Simulation summary

formula  case  method  Wiberg bond order from Ce to the ligand's carboxyl O  Wiberg bond order from Ce to the ligand's alcohol OH  lowest Wiberg bond order from Ce to water  highest Wiberg bond order from Ce to water
[Ce(C$_4$H$_5$O$_6$)(H$_2$O)$_6$]2+ cation in aqueous media  square antiprismatic, doublet, ligand bound by 1 alcohol OH and 1 carboxyl O, protonated at alcohol O, carboxyl O and coordinated alcohol O; ligand, in any protonation state: L-tartrate  ωB97M-V/SMD//B3LYP-D4 with no outer waters  0.47  0.28  0.29  0.33